formula & case & functional & remark & initial-state oxygen 1s core-electron binding energy minus its mean value in the film without defects [eV] & initial-state O 1s core-level binding energy shift relative to the same atom in the defect-free structure [eV] \\
\hline
amorphous InGaZnO$_4$ generated with a cooling rate of 3 K/ps & O atom (bonded to 3 In and 1 Zn; 3.32 Å from the defect) at an O vacancy (charge 0; the missing O was bonded to 2 In and 1 Zn; nearest metals In at 1.8 Å, In at 1.9 Å, Zn at 2.0 Å, Ga at 3.0 Å and Zn at 3.4 Å) & DFT-r2SCAN & not checked against measurements; a learned potential made the glass; with the core hole its sign may differ & -0.28 & 0.06 \\